Computed values

DFT-PBEsol gives Na2UBr6 (space group #225) a largest spin moment on one atom of 1.909 μB.